Computed values

1. K2Os(NO)(NO2)2Cl3 (space group #11): r2SCAN shifted to the HSE06 gap principal refractive index at 589 nm (5° from a) 1.78, index of refraction for b-polarized light (589 nm) 1.81, index of refraction at 589 nm almost perpendicular to the ab-plane 2.21
2. Ba3SnNb2O9 (space group P-3m1): r2SCAN shifted to the HSE06 gap refractive index for 589 nm light polarised normal to the c axis 2.53, n (E ∥ c, λ = 589 nm) 2.56
3. C4H12N2O8P2Zn2 (space group #2): r2SCAN+rVV10 shifted to the HSE06 gap index of refraction at 589 nm along a principal axis tilted 36° from b 1.63, principal index of refraction at λ = 589 nm with vibration direction 52° from c 1.64, principal refractive index at 589 nm (22° from a) 1.64
4. LaBiCu2O2Te2 (space group #99): r2SCAN shifted to the HSE06 gap refractive index for 589 nm light polarised normal to the c axis 3.78, n (E ∥ c, λ = 589 nm) 3.66
5. Bi12FeO20 (space group #23): r2SCAN+U shifted to the HSE06 gap a-axis refractive index at 589 nm 2.45, index of refraction for b-polarized light (589 nm) 2.43, n (E ∥ c, λ = 589 nm) 2.33
6. BaGa2B2O7 (space group #63): r2SCAN shifted to the HSE06 gap a-axis refractive index at 589 nm 1.74, index of refraction for b-polarized light (589 nm) 1.75, n (E ∥ c, λ = 589 nm) 1.68
7. NaLiScF5 (space group #15): r2SCAN shifted to the HSE06 gap n (E ∥ c, λ = 589 nm) 1.39, index of refraction for b-polarized light (589 nm) 1.41, refractive index at 589 nm normal to the bc plane 1.42
8. NaBi2OsO6 (space group #146): r2SCAN shifted to the HSE06 gap refractive index for 589 nm light polarised normal to the c axis 3.00, n (E ∥ c, λ = 589 nm) 2.74
9. Tl2U2Se5 (space group Cmce): r2SCAN+rVV10 shifted to the HSE06 gap a-axis refractive index at 589 nm 3.27, index of refraction for b-polarized light (589 nm) 3.56, n (E ∥ c, λ = 589 nm) 3.47
10. Rb2KAu3Bi2 (space group #166): r2SCAN shifted to the HSE06 gap + SOC refractive index for 589 nm light polarised normal to the c axis 4.13, n (E ∥ c, λ = 589 nm) 4.56
11. Hf2Pt2InSb (space group #122): r2SCAN shifted to the HSE06 gap refractive index for 589 nm light polarised normal to the c axis 5.15, n (E ∥ c, λ = 589 nm) 5.35
12. Rb3TlZn2F8 (space group #164): r2SCAN shifted to the HSE06 gap refractive index for 589 nm light polarised normal to the c axis 1.53, n (E ∥ c, λ = 589 nm) 1.54